Calculated properties

GGA-PBEsol predicts that Hf2Y (No. 166) (on the lattice of Lu2Y) has a DOS within ~0.2 eV of EF of 1.268 states/eV per atom and an average vF of 2.510 10⁵ m/s. GGA-PBEsol gives BaCaO2 (No. 166) a lowest zone-centre optic mode frequency (negative when imaginary) of -189.4 1/cm. GGA-PBEsol predicts that a sheet of BiSbSe3 has a cell parameter a of 4.053 Å, a mean nearest-neighbour (NN) spacing of 2.846 Å and a thickness excluding van der Waals radii of 6.919 Å. HSE06@PBE predicts that a nanosheet of AlGa5Se6 (-0.75% biaxial strain in its plane) has a calculated band gap of 2.88 eV. SevenNet-l3i5 (machine-learned potential) predicts that K3Sb (No. 194) has a lowest zone-centre optic mode frequency (negative when imaginary) of 30.94 1/cm. LDA+SOC predicts that HfS4Zr (No. 156) has a calculated min. direct gap of 1.419 eV. GGA-PBEsol gives Hg3Mg2Te5 (No. 44) (+0.75% shear strain between [100] and [010]) a calculated min. direct gap of 0.330 eV. PET-OMat-S (machine-learned potential) predicts that AgAu2CuSn2 (No. 71) (-1.5% uniaxial strain along [001]) has a V/N of 19.8 Å3/atom. GGA-PBEsol predicts that Ag3Co3Sn2 (No. 160) (spins alternating (10-10) planes) (remark: doubtful: it includes the strain energy of another functional's geometry) has an E − E(FM start) of -2.90 meV per Co atom. SevenNet-0 (machine-learned potential) gives Sn3Ge (C2/m) (-0.75% uniaxial strain along [100]) (remark: doubtful: it relaxed to a cell whose proportions differ from the given one's by over 8%) an energy relative to the unstrained structure of 0.489 meV per atom and a tension-positive uniaxial stress of -0.786 GPa. r²SCAN gives O9Pb3Ti2Zr (No. 25) (+1% biaxial strain in the (010) plane) (remark: doubtful) an average electron effective mass of 1.24 m_e. MACE-MPA-0 (machine-learned potential) gives Co5Ni2Pt3 (No. 10) a V/N of 12.6 Å3/atom.